Calculated properties

formula  symmetry  case  method  remark  result
monoclinic K2Zn3O4  C2/c  -  DFT-HSE06  -  BTE-calculated κ_latt in the direction of easiest heat flow at room temperature (DFT-HSE06) 3.35 W/m·K
trigonal Mg2Al2S5  P-3m1  temperature: 300  HSE06+D3  -  BTE-calculated κ_latt in the direction of easiest heat flow at room temperature (DFT-HSE06) 16.74 W/m·K; mean phonon thermal conductivity κph at room temperature for isotopically pure material (Boltzmann transport, HSE06) 12.05 W/m·K; Γ_4ph/Γ_total of heat-carrying modes (300 K, BTE, HSE06) 6.3 %; phonon MFP at 50% of cumulative κL at room temperature from the HSE06 Boltzmann transport equation 32.5 nm; 300 K lattice thermal conductivity (LTC) along a from the Peierls–Boltzmann equation using HSE06 16.74 W/m·K; κ_lat along the b axis at room temperature from the phonon Boltzmann equation in HSE06 16.74 W/m·K
orthorhombic YMnFeO5  Pbam  temperature: 300  DFT-HSE06  without scattering by spins  BTE-calculated κ_latt in the direction of easiest heat flow at room temperature (DFT-HSE06) 10.61 W/m·K; mean phonon thermal conductivity κph at room temperature for isotopically pure material (Boltzmann transport, HSE06) 8.76 W/m·K; 300 K lattice thermal conductivity (LTC) along a from the Peierls–Boltzmann equation using HSE06 6.12 W/m·K; κ_lat along the b axis at room temperature from the phonon Boltzmann equation in HSE06 9.41 W/m·K; lattice thermal cond. κ_latt ∥ c (T = 300 K, HSE06, Boltzmann eq.) 10.61 W/m·K
MgPdTe  F-43m  temperature: 300  DFT-HSE06  without scattering by electrons; metallic, and in good metals electrons carry most of the heat; the lattice part leaves out scattering by electrons, so may be too high  BTE-calculated κ_latt in the direction of easiest heat flow at room temperature (DFT-HSE06) 4.89 W/m·K; mean phonon thermal conductivity κph at room temperature for isotopically pure material (Boltzmann transport, HSE06) 4.96 W/m·K; 300 K lattice thermal conductivity (LTC) along a from the Peierls–Boltzmann equation using HSE06 4.89 W/m·K; κ_lat along the b axis at room temperature from the phonon Boltzmann equation in HSE06 4.89 W/m·K; lattice thermal cond. κ_latt ∥ c (T = 300 K, HSE06, Boltzmann eq.) 4.89 W/m·K
tetragonal FeGa3  P4_2/mnm  -  DFT-HSE06  -  BTE-calculated κ_latt in the direction of easiest heat flow at room temperature (DFT-HSE06) 6.52 W/m·K
monoclinic Y2MoO6  C2/c  -  DFT-HSE06  -  BTE-calculated κ_latt in the direction of easiest heat flow at room temperature (DFT-HSE06) 3.24 W/m·K
trigonal CdZn3O4  P3m1  -  DFT-HSE06  -  BTE-calculated κ_latt in the direction of easiest heat flow at room temperature (DFT-HSE06) 19.50 W/m·K
ScAsTe  P4/nmm  temperature: 300  DFT-HSE06  without scattering by electrons; metallic, and in good metals electrons carry most of the heat; the lattice part leaves out scattering by electrons, so may be too high  BTE-calculated κ_latt in the direction of easiest heat flow at room temperature (DFT-HSE06) 5.09 W/m·K; mean phonon thermal conductivity κph at room temperature for isotopically pure material (Boltzmann transport, HSE06) 4.00 W/m·K; 300 K lattice thermal conductivity (LTC) along a from the Peierls–Boltzmann equation using HSE06 5.09 W/m·K; κ_lat along the b axis at room temperature from the phonon Boltzmann equation in HSE06 5.09 W/m·K; lattice thermal cond. κ_latt ∥ c (T = 300 K, HSE06, Boltzmann eq.) 1.66 W/m·K